Simulation summary

compound & symmetry & case & theory & remark & result \\
\hline
InGa3Se4 & P2/m & sheet, 2 layers & r2SCAN-L & - & orientationally averaged effective hole mass (harmonic average) 3.090 m_e \\
rhombohedral Zn$_8$Se$_4$TeS$_3$ & No. 160 & - & DFT-PBEsol & - & orientationally averaged effective hole mass (harmonic average) 0.258 m_e; alloy formation enthalpy from the R3m parent compounds Zn$_2$SeTe and Zn$_2$SeS 13.11 meV per atom \\
monoclinic BaHfSn$_2$O$_7$ & No. 5 & - & DFT-HSE06 & - & orientationally averaged effective hole mass (harmonic average) 2.011 m_e \\
Li3Al2GaO6 & Cm & - & DFT-r2SCAN & doubtful & orientationally averaged effective hole mass (harmonic average) 1.548 m_e \\